Computed values

## cubic LaPt$_{2}$ (110)/cubic AlAs (110)
r2SCAN+rVV10 results
remark: this method failed a lab check: work of separation
ideal work of separation: 1.94 J/m2

## tetragonal Cs$_{2}$HgO$_{2}$ (001) with a cubic NaF (100) overlayer, lattice match 2
r2SCAN+rVV10 with HSE06 band edges results
valence band lineup (NaF measured from Cs$_{2}$HgO$_{2}$): -4.73 eV
conduction band lineup (NaF measured from Cs$_{2}$HgO$_{2}$): 0.699 eV

## cubic TaIr$_{3}$ (100)/tetragonal MgH$_{2}$ (110)
r2SCAN+rVV10 results
remark: this method failed a lab check: work of separation
ideal work of separation: 3.07 J/m2

## Fm-3m BaS(100) on P213 FeSi(100)
r2SCAN+rVV10 with HSE06 band edges results
valence band lineup (BaS measured from FeSi): -1.13 eV
conduction band lineup (BaS measured from FeSi): 0.481 eV

## β-In$_{0.25}$Al$_{0.75}$GaO$_{3}$/β-AlGaO$_{3}$ heterojunction, pseudomorphic on β-AlGaO$_{3}$(010)
a dielectric-dependent hybrid+SOC results
remark: this method failed a lab check: barrier for holes
valence band lineup (β-In0.25Al0.75GaO3 measured from β-AlGaO3): 0.0868 eV

## ScRh4Si2 [Pnma], (001) surface
DFT-r2SCAN results
work function φ: 4.57 eV

## spinel ZnRh$_{2}$O$_{4}$ (100) with a cubic ZnGa$_{2}$O$_{4}$ (100) overlayer
r2SCAN+rVV10 with HSE06 band edges results
valence band lineup (ZnGa$_{2}$O$_{4}$ measured from ZnRh$_{2}$O$_{4}$): -1.95 eV
conduction band lineup (ZnGa$_{2}$O$_{4}$ measured from ZnRh$_{2}$O$_{4}$): -0.466 eV

## hexagonal Ba$_{4}$Ta$_{2}$O$_{9}$ (0001) with a zinc-blende ZnTe (110) overlayer, lattice match 2
r2SCAN+rVV10 with HSE06 band edges results
valence band lineup (ZnTe measured from Ba$_{4}$Ta$_{2}$O$_{9}$): 1.54 eV
conduction band lineup (ZnTe measured from Ba$_{4}$Ta$_{2}$O$_{9}$): -2.02 eV

## Fm-3m KBr(110) on Pnma SnSe(100), fit 2
r2SCAN+rVV10 with HSE06 band edges results
valence band lineup (KBr measured from SnSe): -2.22 eV
conduction band lineup (KBr measured from SnSe): 2.32 eV

## ScNbGaC [P-6m2, No. 187]
DFT-r2SCAN results
enthalpy of formation: -0.67 eV per atom

## Er$_{3}$Si$_{5}$/GaSb (100) Schottky junction
DFT-r2SCAN results
interfacial energy γ: 0.456 J/m2

## body-centered tetragonal In (101)/hexagonal ZnO (0001)A
r2SCAN+rVV10 results
shortest nearest-neighbour distance across the interface: 2.17 angstrom
interface dipole barrier: 0.454 eV